With DFT-r2SCAN, we obtain for MgIn2I4 in P42/mbc a formation energy of -0.76 eV/atom. Calculations on ScZr2 in P63/mmc with DFT-r2SCAN yield a formation energy of 0.02 eV/atom.